Calculated properties

* 1T-hafnium disulphide, Ti_Hf: r2SCAN+rVV10 with HSE06 band edges (remark: this method missed its lab check) maximum stable charge state 0.00 e, lowest stable charge state q -1 e
* galena (lead(II) sulfide) (#225), Bi_Pb: DD-RSH-CAM (remark: a further charge may be stable; this method missed its lab check) maximum stable charge state 1 e, lowest stable charge state q 0.00 e
* normal spinel magnesium aluminum oxide, Pt_Mg: DD-RSH-CAM (remark: the carriers may be the host's own; a charge may not be stable; a further charge may be stable) maximum stable charge state 4 e
* Sn adatom on free-standing phosphorene: dielectric-dependent range-separated hybrid r2SCAN highest stable charge state 1 e, minimum stable defect charge q_min 0.00 e
* w-indium(III) nitride, Mn_In: DD-RSH-CAM (remark: a further charge may be stable; a charge may not be stable; this method missed its lab check) maximum stable charge state 2 e
* rock salt lead(II) selenide, N_i: r2SCAN+rVV10 with HSE06 band edges (remark: a lower state may be missing; this method missed its lab check) maximum stable charge state 0.00 e, lowest stable charge state q -1 e
* ordered Ga0.875Al0.125As (#216), Cu_i, an ordered alloy: HSE06 hybrid DFT (remark: a lower state may be missing; this method missed its lab check) maximum stable charge state 1 e, lowest stable charge state q 0.00 e
* zinc-blende ZnS (F-43m), interstitial Ni: r2SCAN with HSE06 band edges (remark: a lower state may be missing; a further charge may be stable) maximum stable charge state 2 e, lowest stable charge state q 0.00 e
* ordered Ga0.25Al0.75P (#215), Cu_Al, an ordered alloy: DD-RSH-CAM (remark: this method missed its lab check) maximum stable charge state 0.00 e, lowest stable charge state q -2 e
* ζ-niobium(V) oxide, Ba_Nb: DD-RSH-CAM maximum stable charge state 3 e, lowest stable charge state q -3 e
* ZrSiO4 (I41/amd), Ba on Si's site: DD-RSH-CAM maximum stable charge state 3 e, lowest stable charge state q -2 e
* HfZrO4 (P-1), interstitial F, an ordered alloy: HSE06 hybrid DFT (remark: a lower state may be missing; the guest may have taken a host atom's site; a further charge may be stable; this method missed its lab check) maximum stable charge state 3 e
* cubic scandia (#206), Ta_i: r2SCAN with HSE06 band edges (remark: a lower state may be missing) maximum stable charge state 5 e, lowest stable charge state q -1 e
* ordered Mg0.75Cd0.25Te (#215), Ag_i, an ordered alloy: DD-RSH-CAM (remark: a lower state may be missing; this method missed its lab check) maximum stable charge state 1 e
* ordered Mg0.5Zn0.5O (#26), K_i, an ordered alloy: HSE06 hybrid DFT (remark: a lower state may be missing; this method missed its lab check) maximum stable charge state 1 e, lowest stable charge state q 0.00 e
* ordered InAs0.25P0.75 (#215), Li_i, an ordered alloy: r2SCAN+rVV10 with HSE06 band edges (remark: a lower state may be missing) maximum stable charge state 1 e, lowest stable charge state q 0.00 e
* ordered Mg0.5Zn0.5Se (#115), Ga_Zn, an ordered alloy: DD-RSH-CAM (remark: a lower state may be missing; a further charge may be stable; this method missed its lab check) maximum stable charge state 1 e, lowest stable charge state q -1 e
* zinc blende cadmium telluride (#216), Zr_Cd: r2SCAN+rVV10 with HSE06 band edges (remark: a further charge may be stable) maximum stable charge state 2 e, lowest stable charge state q 0.00 e
* ferroelectric LiTaO3 (R3c), Ba on Li's site: HSE06 hybrid DFT (remark: a lower state may be missing; a further charge may be stable; this method missed its lab check) maximum stable charge state 1 e, lowest stable charge state q 0.00 e
* rhombohedral bismuth(III) telluride, K_Bi: HSE06 hybrid DFT (remark: a further charge may be stable; this method missed its lab check) maximum stable charge state 0.00 e, lowest stable charge state q -2 e
* rutile GeO2 (P42/mnm), vanadium (V, which isn't a vacancy) on Ge's site: HSE06 hybrid DFT (remark: this method missed its lab check) maximum stable charge state 1 e, lowest stable charge state q -1 e